- tantalum–thallium neutral-atom pair in isolation, lowest potential curve found, separated-atom asymptote set to zero: scalar-relativistic MP2 (remark: not checked against measurements; lacks spin-orbit coupling, which matters here) interaction energy at a separation of 2 Å 3.436 eV, interaction energy at a separation of 2.2 Å 0.365 eV, interaction energy at a separation of 2.4 Å -0.764 eV, interaction energy at a separation of 2.6 Å -1.180 eV